Computed values

1. TiTaPdAl3 (Amm2): DFT (PBEsol) electron-phonon resistivity at 300 K 28 μΩ·cm
2. TiAuIn2 (P4/mmm): DFT (PBEsol) electron-phonon resistivity at 300 K 20 μΩ·cm
3. WRu3 (Pm-3m): DFT (PBEsol) electron-phonon resistivity at 300 K 10 μΩ·cm
4. PtPd5As (P4/mmm): r2SCAN meta-GGA electron-phonon resistivity at 300 K 12 μΩ·cm